intermetallic RhSn4 in P3121, #152
functional: HISS
calculated band gap: 0.00 eV

TaWNb2S8 (tantalum tungsten niobium sulfide) in P3m1, #156
functional: rVV10
density of states within about 0.4 eV of the Fermi level: 0.533 states/eV per atom
shear modulus (Hill average): 25.82 GPa
Young's modulus (Hill average): 67.02 GPa
elastic constant C11: 182.5 GPa
elastic constant C12: 62.42 GPa
elastic constant C13: 11.25 GPa